Relaxed structures from a DFT study of a vacancy of O next to a vacancy of O in GeO2 (P3121)

They can include metastable forms, forms that only their symmetry keeps from distorting, and reference structures, such as a clean host or a free molecule. Many lattices were held, and may come from another functional. Learned potentials proposed many of the starting structures, and made any amorphous part.

A supercell with the defect (42 Ge and 82 O atoms, charge +2), relaxed in r2SCAN:
124
Lattice="-2.4936 4.3191 -11.3491 12.4682 -4.3191 0 -9.9746 -8.6383 0" pbc="T T T"
Ge -3.617 -6.258 -11.284
Ge -1.146 -1.901 -11.325
Ge -3.902 2.687 -11.192
O -9.377 -4.787 -10.958
O 0.726 -4.692 -10.883
O 3.239 -0.398 -10.904
O -6.751 -0.348 -10.884
O -1.766 -0.34 -10.865
O -4.189 -4.683 -10.795
O -4.02 -7.39 -9.989
O 1.204 -7.309 -9.962
O -6.292 -2.962 -9.996
O -3.827 1.365 -9.973
O -1.315 -2.974 -9.942
O 3.728 -2.951 -9.938
O 1.242 1.322 -9.938
Ge -10.245 -4.331 -9.49
Ge -0.26 -4.287 -9.492
Ge 4.736 -4.302 -9.478
Ge -5.232 -4.233 -9.453
Ge -2.812 0.049 -9.5
Ge 2.252 -0.04 -9.505
O -1.288 -5.602 -8.951
O 3.691 -5.606 -8.964
O -6.3 -5.544 -8.95
O -3.795 -1.318 -8.99
O -1.307 2.998 -8.979
O 1.24 -1.334 -8.927
Ge -3.56 -8.116 -8.501
O 5.884 -1.125 -8.524
O -9.164 -3.96 -8.156
O 0.764 -3.956 -8.1
O 5.773 -3.935 -8.102
O -1.792 0.384 -8.091
O 3.309 0.394 -8.146
O -1.905 -8.107 -7.994
O -4.246 -3.897 -8.045
Ge 3.887 -6.716 -7.623
Ge -6.234 -6.646 -7.619
Ge -1.067 -6.619 -7.553
Ge 1.361 -2.414 -7.554
Ge -3.609 -2.326 -7.575
Ge -1.149 1.926 -7.595
Ge 6.304 -2.438 -7.406
O -4.438 -7.005 -7.198
O 0.544 -7.056 -7.079
O -6.922 -2.629 -7.113
O 0.531 1.717 -7.102
O 3.006 -2.693 -6.965
O -1.964 -2.595 -7.042
O 7.996 -2.578 -7.034
O 0.55 -10.351 -6.178
O 3.055 -6.099 -6.199
O -1.957 -5.919 -6.191
O 0.555 -1.729 -6.155
O -4.464 -1.64 -6.192
O -6.953 -6.094 -6.14
O 5.505 -1.989 -5.891
Ge -8.659 -6.262 -5.685
Ge 1.399 -6.34 -5.712
Ge 6.352 -6.259 -5.719
Ge -3.579 -6.247 -5.676
Ge -1.12 -1.921 -5.662
Ge 3.797 -1.967 -5.601
Ge 8.877 -1.95 -5.645
O -4.396 -4.772 -5.286
O 0.678 -4.785 -5.343
O -1.749 -9.031 -5.164
O 3.208 -9.035 -5.155
O 5.621 -4.727 -5.21
O -1.705 -0.364 -5.133
O 3.304 -0.369 -5.148
O -3.816 -7.377 -4.379
O -8.821 -7.339 -4.302
O 1.209 -7.32 -4.271
O 6.188 -7.286 -4.305
O -1.245 -3.008 -4.283
O 8.687 -3.012 -4.263
O 3.558 -3.067 -4.093
Ge -0.244 -4.382 -3.9
Ge -2.742 -8.641 -3.772
Ge -5.273 -4.309 -3.81
Ge 9.725 -4.333 -3.756
Ge 2.28 0.09 -3.778
Ge 2.213 -8.657 -3.748
Ge 4.807 -4.424 -3.708
O 8.712 -5.678 -3.297
O -6.318 -5.607 -3.281
O -1.289 -5.628 -3.282
O 1.399 -1.36 -3.296
O 1.151 -9.942 -3.212
O 3.677 -5.624 -3.174
O 6.171 -1.286 -3.237
Ge 2.19 -2.811 -2.765
O 1.009 -4.067 -2.682
O -4.18 -3.976 -2.486
O 3.243 -8.286 -2.379
O -6.688 -8.207 -2.399
O -1.762 -8.222 -2.386
O 5.825 -3.917 -2.401
O 10.699 -3.946 -2.345
Ge -1.104 -6.679 -1.883
Ge -6.093 -6.641 -1.877
Ge -3.541 -2.438 -1.917
Ge 6.401 -2.345 -1.86
Ge 1.357 -11.033 -1.848
Ge 3.849 -6.752 -1.814
O 3.034 -11.263 -1.394
O 5.531 -6.969 -1.393
O -4.424 -6.88 -1.426
O 0.555 -6.917 -1.387
O 8.056 -2.57 -1.364
O 3.123 -2.858 -1.328
O -1.937 -2.63 -1.283
O -4.443 -10.321 -0.486
O 8.052 -6.068 -0.535
O -6.937 -6.009 -0.48
O -1.93 -6.001 -0.495
O 0.564 -10.482 -0.37
O 3.032 -6.05 -0.437
Ge 3.863 -10.569 -0.006
Ge 6.396 -6.273 -0.029
Ge -3.598 -6.209 -0.027
Ge 3.877 -1.973 -0.003
